Calculated properties

MoSiC2(11-20) surface [R3m], 4.7-Å-thick slab by DFT (PBE) → mean distance to the nearest neighbour 1.880 Å, distance between the film's outermost nuclei 3.309 Å, shortest distance between two atoms 1.822 Å
Ni2GeSi [Pmc21], (010) surface, 16.9 Å film by DFT (PBEsol) → mean distance to the nearest neighbour 2.282 Å, distance between the film's outermost nuclei 15.40 Å, shortest distance between two atoms 2.210 Å
HfZrC2 [P4/mmm], (110) surface, 9.4 Å film by DFT (PBE) → mean distance to the nearest neighbour 2.290 Å, distance between the film's outermost nuclei 7.029 Å, shortest distance between two atoms 2.229 Å
lead bromide [R-3m], sheet, 1-layer-thick film by rev-vdW-DF2 → mean distance to the nearest neighbour 3.062 Å, height between the outermost atoms 3.414 Å, lattice constant a 4.403 Å
Al2CuCo(110) surface [Cmme], 4.2-Å-thick slab by DFT (PBE) → mean distance to the nearest neighbour 2.425 Å, distance between the film's outermost nuclei 2.344 Å, shortest distance between two atoms 2.421 Å
GaInAsP(11-20) surface [P3m1], 8.3-Å-thick slab by DFT (PBE) → mean distance to the nearest neighbour 2.439 Å, distance between the film's outermost nuclei 6.708 Å, shortest distance between two atoms 2.328 Å
TiHf2N3(001) surface [Immm], 18.7-Å-thick slab by DFT (PBEsol) → mean distance to the nearest neighbour 2.158 Å, distance between the film's outermost nuclei 16.99 Å, shortest distance between two atoms 2.046 Å
Sn6Cu2Au3Co(10-10) surface [P-3m1], 7.2-Å-thick slab by DFT (PBEsol) → mean distance to the nearest neighbour 2.619 Å, distance between the film's outermost nuclei 6.291 Å, shortest distance between two atoms 2.480 Å
CaCO, (100) film, around 9 angstroms thick, outermost carbon swapped out for germanium by DFT (PBEsol) → mean distance to the nearest neighbour 1.769 Å, height between the outermost atoms 9.786 Å, distance from a replaced site to the nearest atom of the rest of the film 1.880 Å
CsCl-type MnNi(110) surface, 16.3-Å-thick slab by DFT (PBEsol) → mean distance to the nearest neighbour 2.459 Å, distance between the film's outermost nuclei 14.35 Å, shortest distance between two atoms 2.376 Å
SnGeSe2 [Pmc21], sheet, 3 layers by rev-vdW-DF2 → mean distance to the nearest neighbour 2.637 Å, height between the outermost atoms 14.09 Å, mean spacing of the layers 5.627 Å
wurtzite zinc selenide(10-10) surface, 10.5-Å-thick slab by r2SCAN meta-GGA → mean distance to the nearest neighbour 2.398 Å, distance between the film's outermost nuclei 8.481 Å, shortest distance between two atoms 2.328 Å
AlCuNi(11-20) surface [P3m1], 5.3-Å-thick slab by DFT (PBEsol) → mean distance to the nearest neighbour 2.382 Å, distance between the film's outermost nuclei 4.289 Å, shortest distance between two atoms 2.317 Å
Sn2SSe [Pmc2_1], sheet, 2L by rev-vdW-DF2 → mean distance to the nearest neighbour 2.678 Å, height between the outermost atoms 8.630 Å, mean spacing of the layers 5.720 Å
cesium tin(IV) iodide(111) surface [Fm-3m], 20.9-Å-thick slab by DFT (PBE) → mean distance to the nearest neighbour 3.189 Å, distance between the film's outermost nuclei 17.29 Å, shortest distance between two atoms 2.898 Å
NbIrSi [Pnma], (001) surface, 7.3 Å film by r2SCAN meta-GGA → mean distance to the nearest neighbour 2.475 Å, distance between the film's outermost nuclei 5.755 Å, shortest distance between two atoms 2.363 Å
NbTiBa2S6(10-10) surface [P-3m1], 17.3-Å-thick slab by DFT-LDA → mean distance to the nearest neighbour 2.553 Å, distance between the film's outermost nuclei 15.58 Å, shortest distance between two atoms 2.341 Å
TiZrSr2O6(100) surface [I4/m], 11.2-Å-thick slab by r2SCAN meta-GGA → mean distance to the nearest neighbour 2.048 Å, distance between the film's outermost nuclei 10.46 Å, shortest distance between two atoms 1.761 Å
gamma-gallium selenide, sheet, 4L by rev-vdW-DF2 → mean distance to the nearest neighbour 2.469 Å, height between the outermost atoms 28.97 Å, mean spacing of the layers 8.052 Å
AlInSc3N5(110) surface [I4mm], 4.5-Å-thick slab by DFT (PBEsol) → mean distance to the nearest neighbour 2.084 Å, distance between the film's outermost nuclei 2.355 Å, shortest distance between two atoms 1.943 Å
layered hexagonal aluminum nitride(10-10) surface, 14.3-Å-thick slab by r2SCAN meta-GGA → mean distance to the nearest neighbour 1.887 Å, distance between the film's outermost nuclei 12.40 Å, shortest distance between two atoms 1.856 Å
AlGa3N4(11-20) surface [P3m1], 4.7-Å-thick slab by DFT (PBEsol) → mean distance to the nearest neighbour 1.856 Å, distance between the film's outermost nuclei 3.257 Å, shortest distance between two atoms 1.796 Å
zinc-blende GaAs [F-43m], (110) surface, 10.1 Å film by DFT (PBEsol) → mean distance to the nearest neighbour 2.450 Å, distance between the film's outermost nuclei 8.520 Å, shortest distance between two atoms 2.432 Å
Hf3ZrN4 [C2/m], (010) surface, 8.0 Å film by r2SCAN meta-GGA → mean distance to the nearest neighbour 2.159 Å, distance between the film's outermost nuclei 6.521 Å, shortest distance between two atoms 2.088 Å